Crystal, Space group, System, Functional, Remark, Result
amorphous oxide of In and Ga in the atomic ratio 1:5, -, "O atom (bonded to 3 Ga at 1.81 to 1.93 Å), quenched structure 8, no defects", HSE06 on r2SCAN geometries, such values missed their lab check; a learned potential made the glass, ¹⁷O C_Q 5.83 MHz
intermediate of the gas-phase ligand exchange Hf(N(CH3)2)3Cp + AlH3 → HfH(N(CH3)2)2Cp + AlH2(N(CH3)2), -, "S = 0, new bonds formed and old bonds not yet broken", r2SCAN-D4//ωB97X-D3(BJ), not checked against measurements, enthalpy relative to the separated reactants at 298 K -163.1 kJ mol⁻¹
amorphous Y2Si2O7, -, "reaction Y-O + NH3 → Y-NH2 + H-O of one molecule with one Y-O bond, at the bond with the lowest transition state found", r2SCAN+rVV10, "barely checked against measurements; a learned potential made the glass; probably about 0.2 eV too low, to judge by coupled cluster on molecules; the search is unsure in glasses with a metal; the attacked bond doesn't fully break", activation energy relative to the molecule's lowest-energy state next to the bond 0.72 eV
TiB₂ (titanium diboride), "P6/mmm, #191", "Fe_Ti, chemical potentials bounded by the elemental phases or spontaneous vacancy formation, competing compounds not considered", PBEsol on r2SCAN geometries, not checked against measurements; may not be converged with the cell's size, "defect formation energy of dissolved Fe, Ti-rich chemical potentials, bulk Fe reference 3.78 eV; defect formation energy of dissolved Fe, B-rich chemical potentials, bulk Fe reference 0.39 eV"
F-43m CdTe containing 9.0×10²⁰ cm⁻³ of Al_Cd defects (6.25% of Cd sites), -, "periodic impurity array (q = 0), undoped r2SCAN+rVV10 latt. params., w/o SOC", TASK on r2SCAN geometries, not checked against measurements, number of conduction electrons per impurity atom 1
amorphous In-Zn oxide (In:Zn = 5:1), -, "In atom (bonded to 6 O at 2.09 to 2.35 Å), defect-free, quenched sample 7", r2SCAN meta-GGA, "such values missed their lab check, which had only other elements; a learned potential made the glass", ¹¹⁵In quadrupole coupling C_Q (eQV_zz/h) -166 MHz; quadrupolar asymmetry parameter ηQ 0.37
amorphous In-Zn oxide (In:Zn = 1:5), -, "In atom (bonded to 5 O; 3.60 Å from the defect) at an O vacancy holding one H (charge +1; as H on metal; the missing O was bonded to 4 Zn; nearest metals Zn at 1.9 Å, Zn at 2.0 Å, Zn at 2.1 Å, Zn at 2.1 Å and Zn at 3.5 Å)", HSE06 on r2SCAN geometries, "such values missed their lab check, which had only other elements; a learned potential made the glass", ¹¹⁵In quadrupole coupling C_Q (eQV_zz/h) -163 MHz
4H-carborundum, -, "(Nᵢ–P_Si) defect complex, 4H polytype, charge +1, C1 symmetry, local vibrational mode: the 3rd highest of 4", r2SCAN meta-GGA, may lie within the host's longitudinal optical band, fraction of the mode's kinetic energy localized on the defect's N atom 0.72; fractional contribution to the mode kinetic energy from a Si neighbour 1.70 Å away from the N of the defect 0.12; fractional contribution to the mode kinetic energy from a Si neighbour 1.72 Å away from the N of the defect 0.07; angle between the c axis and the displacement of the defect N atom 35 deg
zinc-blende InP, F-43m, "Cr on In's site, net spin 3 μB at charge 0 and 4 μB at charge -1", r2SCAN meta-GGA, such values missed their lab check, FWHM at 0 K of the luminescence from hole capture by a centre of charge -1 0.13 eV
ordered Hf₀.₅Zr₀.₅O₂, "Pc, #7", "(Si_Hf–La_Hf) defect complex, polar orthorhombic phase, Hf and Zr in alternate (001) planes, charge 0, spin 1/2, about C1 symmetry, nucleus: Zr with 7 O at 2.05 to 2.26 Å, 2.26 Å from the atom with the most spin", DD-PBE0 on HSE06 geometries, "a lower, rearranged state exists; the isotropic part is numerically unsure by about 3 MHz; the isotropic part lacks core polarization", isotropic hyperfine parameter a for zirconium-91 9.99 MHz
gas-phase reaction AlH(CH₃)₂ + PH₃ → Al(CH₃)₂(PH₂) + H₂, -, -, PBE0-D3(BJ)//ωB97X-D3(BJ), the same calculation in ωB97M-V missed its lab check on activation energies, enthalpy of the singlet transition state relative to the separated reactants at 298 K 37.8 kJ mol⁻¹
anatase TiO₂(001) hydroxylated to 4.7 terminal OH groups/nm², -, "O atom (in C12H21O2Ti; bonded to C and Ti; accepting an H bond from O; one of 2 alike) of the adsorbed product of the step O-H* + Ti(C5Me5)(OMe)3 → O-Ti(C5Me5)(OMe)2* + MeOH, 0.78 nm⁻² coverage", HSE06 ΔSCF on r2SCAN+rVV10 geometries, "its lab check passed, but had no case like this; the real surface's full reconstruction is left out; the product may have lower forms", "O 1s binding energy (referenced to the vacuum level of the adsorbate-free surface, calibrated to one measured line) 536.37 eV; O 1s BE shift from the substrate signal 0.62 eV"